According to rev-vdW-DF2, Ru(hfac)2(CO) adsorbed on Ru(0001) (hfac: hexafluoroacetylacetonate) has a net Bader charge on the adsorbate of -2.02 e, a work function change on adsorption (one adsorbate per 1.59 nm²) of 0.38 eV and a highest harmonic wavenumber of the adsorbate of 3063 cm-1.